ordered ZnS0.5Se0.5 in #26, (010) slab, slab thickness = 6.7 Å / PBE+D3(BJ) / IP 5.6 eV
SnBiSbSe4 in #160, freestanding sheet, 1L / DFT-HSE06 (remark: doubtful) / IP 5.7 eV
GeBi2Te4 in #160, freestanding sheet, 2 monolayers / r2SCAN+rVV10 (remark: doubtful) / IP 4.3 eV
LaCuOSe in P4/nmm, (100) surface, 4.0 Å film / r2SCAN+D4 / IP 4.0 eV
rutile SnO2 in P42/mnm, (100) surface, 12.1 Å film / HSE06@PBE / IP 9.3 eV; vs lab value: SnO2 (P42/mnm): ionisation energy = 8.6 eV
beta-YPS in #12, (110) slab, slab thickness = 16.1 Å / DFT-PBEsol / IP 6.4 eV
monoclinic lithium metaborate, (010) slab, slab thickness = 10.9 Å / DFT-PBEsol / IP 6.4 eV
ordered LiCl0.5Br0.5 in #123, (110) slab, slab thickness = 21.4 Å / DFT-PBE / IP 6.9 eV
LuTlAsCl in #160, freestanding sheet, 4 monolayers / DFT (LDA) (remark: doubtful) / IP 5.2 eV
HfWO4 in #4, (100) slab, slab thickness = 9.8 Å / DFT-HSE06 / IP 5.0 eV
trisilicon tetranitride (Si3N4), slab cut parallel to the (0001) plane, about 7 Å thick, with antimony in place of the outermost nitrogen / DFT (LDA) / IP 5.4 eV
ordered Sn0.5Ge0.25Si0.25 in #160, (11-20) slab, 6.4 Å slab, dangling bonds saturated with H / PW91 / IP 4.8 eV
GaAlNP in #156, (11-20) slab, slab thickness = 5.2 Å / DFT-r2SCAN / IP 5.6 eV
WTe2, sheet / DFT-HSE06 / IP 5.0 eV
TiPdSi2 in #26, (010) slab, slab thickness = 4.8 Å / optB88-vdW / IP 4.7 eV
Ga2BSbAs2 in #156, (11-20) slab, slab thickness = 9.7 Å / DFT-PBEsol / IP 4.8 eV
GeSiCSn in P3m1, (11-20) surface, 7.5 Å film / DFT-PBE / IP 4.6 eV
AlTaN2O in #9, (010) slab, slab thickness = 6.1 Å / vdW-DF-cx / IP 4.9 eV
H2Al2SO3, freestanding sheet / r2SCAN+D3(BJ)-ATM (remark: doubtful) / IP 2.9 eV
caesium chloride (CsCl), slab cut parallel to the (110) plane, slab thickness of about 8 Å / DFT-PBE / IP 5.4 eV
alpha-PtO2 in P-3m1, sheet, 1 layer / rev-vdW-DF2 / IP 7.2 eV
Bi3SbSeTe5 in #8, (010) slab, slab thickness = 4.3 Å / DFT-PBE / IP 5.0 eV
Ga2AlAs3 in #156, (11-20) slab, slab thickness = 4.0 Å / DFT-r2SCAN / IP 5.6 eV
BiSbSeTe2, freestanding sheet / DFT-HSE06 / IP 5.3 eV